formula & symmetry & case & measured & functional & result \\
\hline
Cu3Au-type PtCu₃ & - & Zr(Pt), 1 out of 8 & - & SG4 & mean density of states in a window of roughly ±0.4 eV centred on E_F 0.435 states/eV per atom \\
Mn₃Ge & P6₃/mmc, hexagonal & - & ordered moment 2 μB (hexagonal, for Mn, neutron diffraction) & HSE & mean density of states in a window of roughly ±0.4 eV centred on E_F 0.511 states/eV per atom; spin polarization near the Fermi level -54.86 %; largest atomic spin magnetic moment 4.265 Bohr magnetons \\
Cr3Si-type Nb₃Pt & - & Pb(Nb), 1 out of 24 & - & GGA-PBEsol & mean density of states in a window of roughly ±0.4 eV centred on E_F 0.979 states/eV per atom \\
CSiGe₂ & Pmn2₁, orthorhombic & - & - & HSE & mean density of states in a window of roughly ±0.4 eV centred on E_F 0.020 states/eV per atom \\